Computed values

compound  system  theory  remark  result
reaction Me-amd* → CH3NC(CH2)NCH3* + H* on Si-terminated NiSi2(111)  Me-amd: N,N'-dimethylacetamidinate  harmonic transition-state theory on optB88-vdW//rev-vdW-DF2  the same calculation in rev-vdW-DF2 missed its lab check on barriers  lg(k_fwd/s⁻¹) at 200 °C 3.8; lg(k_fwd/s⁻¹) at 300 °C 5.3; lg(k_fwd/s⁻¹) at 400 °C 6.4; log₁₀(k_−1/s⁻¹), reverse step, per site with θ = 1 for each reacting adsorbate, T = 300 °C 6.5
hcp Ru (11-24)[1-100] symmetrical tilt grain boundary containing H  areal solute density 1.55 atoms/nm²  DFT-PBEsol  the same calculation in r2SCAN missed its lab check  segregation energy at the most stable site, relative to the most stable site in bulk Ru (negative = bound) -0.40 eV
an isolated pair of neutral Te and W atoms  lowest electronic state found, the interaction energy over the bare nuclei's repulsion  scalar-relativistic r2SCAN  not checked against measurements  φ(r = 0.4 Å) 0.0603; φ(r = 0.45 Å) 0.0469; φ(r = 0.5 Å) 0.0372; φ(r = 0.6 Å) 0.0244; φ(r = 0.7 Å) 0.0163; φ(r = 0.8 Å) 0.0110
HBr on unpassivated, bare Pd(111)  coverage 0.95 per nm², reacted: split into Br (on Pd) and H (on Pd), 1 Br-H bond opened  RPBE  -  length of the shortest adsorbate-to-surface Br-Pd bond 2.59 Å
W on Ti's site in amorphous TiSi  mean over sites  PBEsol on r2SCAN geometries  not checked against measurements; a learned potential made the glass; sites were chosen for an easy hop of the host's atom  migration energy for exchange with a neighbouring Ti vacancy 1.25 eV
α-cristobalite SiO2(101) with 4.9 single silanols per nm²  Ru atom (in H3N2Ru; bonded to 2 N, and to 2 O of the surface) of the adsorbed product of the step O-Ru(C5H5)* + N2H4 → O-Ru(NHNH2)* + CpH (earlier: RuCp2 binds at O-H and loses Cp as CpH), coverage 0.61 per nm²  PBEsol ΔSCF on r2SCAN+rVV10 geometries  its lab check passed, but had no case like this; its calibration, in a metal, may not carry over; the product may have lower forms; about the mean of a spin-split line; less sure for a transition metal in a compound  Ru 3d5/2 BE (vs. E_vac of the adsorbate-free surface, one-point calibration to experiment) 286.56 eV
an isolated pair of neutral Al and Cs atoms  lowest electronic state found, spin-unrestricted  scalar-relativistic r2SCAN  -  Nα − Nβ at R = 1.2 Å 2; Nα − Nβ at R = 1.3 Å 2; Nα − Nβ at R = 1.4 Å 2; Nα − Nβ at R = 1.5 Å 2; Nα − Nβ at R = 1.6 Å 2; Nα − Nβ at R = 1.8 Å 2
oxidation of the Si-Si bond in the silicon cluster model Si(OH)3-SiH3 by H2O2 in aqueous solution  oxidation via a stepwise pathway, no additional explicit solvent water, etchant at 1 M  ωB97M-V/C-PCM//B3LYP-D4  this method missed its lab check  Gibbs free energy of the reactant complex relative to the separated reactants at 25 °C 19.1 kJ mol⁻¹; first transition-state free energy with respect to infinitely separated reactants (silicon–oxygen bond formation and hydrogen transfer, 25 °C) 125.4 kJ mol⁻¹; Gibbs free energy change for forming the intermediate adduct from the separated reactants at 25 °C 75.9 kJ mol⁻¹; G(TS2) − G(separated reactants) for Si–O bond making, Si–Si and O–O bond breaking and H transfer at 25 °C 103.9 kJ mol⁻¹; free energy of the product complex with respect to the isolated reactants at 25 °C -539.6 kJ mol⁻¹